Compound  Symmetry  System  Method  Density of states within about 0.4 eV of the Fermi energy [states/eV per atom]  Spin polarization near the Fermi level [%]  Total magnetic moment per cell [Bohr magnetons]  Highest spin magnetic moment among all atomic sites [Bohr magnetons]
Cu2Sb-type MnAlGe  P4/nmm, #129  Cr substitutional on Mn, 1/8 substitution  DFT (LDA)  0.546  -24.40  15.68  2.001